{"compound": "MgSe3TeZn3", "space_group": "P3m1", "system": "(11-20) plane strained biaxially by +1%, remaining dimensions unchanged", "method": "DFT-PBEsol", "lowest zone-center optical phonon frequency (negative if imaginary) [cm-1]": 38.17}
{"compound": "AlBN2", "space_group": "R3m", "method": "GW (G₀W₀@PBEsol)", "calculated band gap Eg [eV]": 4.1}